Calculated properties

TaF<sub>5</sub>/Mo(110), clean surface, molecular adsorbate, areal density 0.89 nm⁻²
functional: r²SCAN+rVV10
remark: partly dissociated, with a bond stretched by over 18%
shortest bond from adsorbate Ta to surface Mo: 2.58 Å
shortest bond from adsorbate F to surface Mo: 2.19 Å
largest change in Ta-F bond length on adsorption: 0.384 Å